Calculated properties

crystal & symmetry & case & method & remark & result \\
\hline
TaMoS$_3$Se & P$\bar{3}$m1 & neutral selenium-on-sulfur antisite defect (site 3 of 3), 36-atom cell & r2SCAN & - & density of states N(E) averaged over approximately E$_F$ ± 0.4 eV 0.317 states/eV per atom \\
Au$_5$Cu$_7$ & C2/m & neutral gold vacancy (next to 5 Au and 7 Cu), 36-atom cell & r²SCAN+D3(BJ)-ATM+SOC & - & density of states N(E) averaged over approximately E$_F$ ± 0.4 eV 0.296 states/eV per atom \\
NiAu2In & P4/mmm & - & PBEsol & - & density of states N(E) averaged over approximately E$_F$ ± 0.4 eV 0.470 states/eV per atom \\
WIr2Co & Amm2 & - & BEEF-vdW & - & density of states N(E) averaged over approximately E$_F$ ± 0.4 eV 0.658 states/eV per atom; DOS spin polarization near E$_F$ 2.11 %; maximum site-projected spin moment 0.706 Bohr magnetons \\
Ti$_2$MoS$_6$ & - & isolated sheet & WC & doubtful: the average over energy may be far from the value at the Fermi level itself, and can even change the other way & density of states N(E) averaged over approximately E$_F$ ± 0.4 eV 0.622 states/eV per atom \\
CaMg4Rh & Pmma & - & r2SCAN & - & density of states N(E) averaged over approximately E$_F$ ± 0.4 eV 0.505 states/eV per atom \\
Ta$_4$Cr$_7$Mo & C222$_1$ & middle pair & HSE06 & - & density of states N(E) averaged over approximately E$_F$ ± 0.4 eV 0.628 states/eV per atom \\
Ru$_8$GeSi$_7$ & P4/mmm & - & PBEsol & - & density of states N(E) averaged over approximately E$_F$ ± 0.4 eV 0.171 states/eV per atom \\
Cu$_2$InO$_4$ & I4$_1$/a & - & LDA & - & density of states N(E) averaged over approximately E$_F$ ± 0.4 eV 0.488 states/eV per atom; maximum site-projected spin moment 0.001 Bohr magnetons \\
ScNi$_7$ & P$\bar{6}$m2 & - & SOGGA & - & density of states N(E) averaged over approximately E$_F$ ± 0.4 eV 1.346 states/eV per atom; DOS spin polarization near E$_F$ -39.31 %; maximum site-projected spin moment 0.443 Bohr magnetons \\
CaLaBi$_6$ & P4/mmm & arsenic-on-bismuth substitution (next to 8 Bi and 4 Ca), 1 in 24 & r2SCAN & - & density of states N(E) averaged over approximately E$_F$ ± 0.4 eV 0.527 states/eV per atom \\
Rh$_2$Cd$_5$ & Pbam & neutral cadmium vacancy (site 3 of 3), 28-atom cell & r²SCAN+SOC & - & density of states N(E) averaged over approximately E$_F$ ± 0.4 eV 0.342 states/eV per atom \\
Zr$_3$FeSi$_3$ & C2/m & cobalt-on-iron substitution, 1 in 6 & AM05 & - & density of states N(E) averaged over approximately E$_F$ ± 0.4 eV 0.552 states/eV per atom \\
CrPt$_4$Cu$_3$ & C2/m & gold-on-copper substitution (next to 4 Cr and 8 Pt), 1 in 12 & HSE06 & - & density of states N(E) averaged over approximately E$_F$ ± 0.4 eV 0.353 states/eV per atom; net spin magnetic moment per cell 14.23 Bohr magnetons; maximum site-projected spin moment 3.306 Bohr magnetons \\
Hf3Cu4Si2 & P-62m & neutral Hf-on-Cu antisite (12-fold site), 27-atom cell & r²SCAN+SOC & - & density of states N(E) averaged over approximately E$_F$ ± 0.4 eV 0.421 states/eV per atom \\
r-TiAl$_2$ & - & tungsten-on-titanium substitution, 1 in 8 & SCAN & - & density of states N(E) averaged over approximately E$_F$ ± 0.4 eV 0.467 states/eV per atom \\